First-principles data

crystal, symmetry, system, experimental value, functional, remark, enthalpy of formation [eV/atom]
trigonal Ga8N3Sb5, P3m1, -, -, DFT (PBEsol), -, 0.17
rhombohedral Sb4Te3, R-3m, -, -, N12, -, -0.08
tetragonal Cu4P2BrCl, I-4, -, -, r2SCAN meta-GGA, -, -0.11
CuIn3Sb2Te2, P-4m2, -, -, SG4, -, -0.09
Sc2Pt2Ge3, Cmcm, -, -, r2SCAN+rVV10, doubtful: it includes the strain energy of another functional's geometry, -0.85
trigonal Cu3Ag4Co, P3m1, -, -, r2SCAN meta-GGA, -, 0.20
rhombohedral MoNb2ZrSi4, R-3m, -, -, r2SCAN meta-GGA, -, -0.24
tetragonal Fe2NbTiTa4, P4/mmm, -, -, RPA@PBEsol, doubtful: it includes the strain energy of another functional's geometry, -0.03
tetragonal Cu2LiSc2, I4/mmm, -, -, MACE-MPA-0 (machine-learned potential), -, -0.09
CeGaO3, R-3c, -, -, r2SCAN meta-GGA, -, -2.95
monoclinic Cd2Mg2S2TeSe, Pm, -, -, HSE06 hybrid DFT, -, -1.03
hexagonal AlTi4SiC2, P-6m2, -, -, PET-OMat-S (machine-learned potential), -, -0.78
Rh3CuAl2, P3m1, -, -, DFT (PBEsol), -, -0.38
orthorhombic Au3Li3Mn2, Pmmm, -, -, DFT-LDA, not the ground state; doubtful: it includes the strain energy of another functional's geometry, -0.05
tetragonal Au2TlPO4, I-42m, -, -, SevenNet-0 (machine-learned potential), -, -0.98
orthorhombic PbSnBeMgP4, Ama2, -, -, DFT (PBEsol), -, -0.10
orthorhombic NiCoFe, Pnma, -, -, DFT (PBEsol), -, 0.01
hexagonal Al2Li3La, P6/mmm, -, -, DFT (PBEsol), -, -0.10
ScTlTe2O8, P-3m1, -, -, MS0, doubtful: it includes the strain energy of another functional's geometry, -1.50
trigonal indium(III) telluride, P3m1, -, In2Te3 (F-43m): formation enthalpy -45.8 kcal/mol (298 K), rVV10, -, -0.07
Mg7Ga, P-6m2, -, -, r2SCAN meta-GGA, -, -0.02
TaVS5, P-1, -, -, DFT (PBEsol), -, -0.74
orthorhombic CrTa11, Cmmm, -, -, PET-OMat-S (machine-learned potential), -, 0.03
monoclinic BaSbAs2, C2/m, -, -, r2SCAN meta-GGA, -, -0.77
Sr3RhC3P2N, Pm, -, -, SevenNet-l3i5 (machine-learned potential), -, -0.36
triclinic gallium niobate, P1, "59% unlike-species pairs, P1 ordering", -, optB88-vdW, doubtful: it includes the strain energy of another functional's geometry, -2.55
MoPd8, I4/mmm, -, -, MACE-MPA-0 (machine-learned potential), -, -0.09
cubic MnCrMo2, Fm-3m, -, -, r2SCAN meta-GGA, -, 0.26
Nb2Co8NiGa, P3m1, -, -, DFT (PBEsol), -, -0.10
rhombohedral Mg2Pb2S3Se, R3m, -, -, MACE-MPA-0+D3(BJ) (machine-learned potential), -, -1.02
NaBaAgGeS4, I-4, -, -, PET-OMat-S (machine-learned potential), -, -0.99
AgIn2H7, R-3m, -, -, SevenNet-0 (machine-learned potential), -, 0.38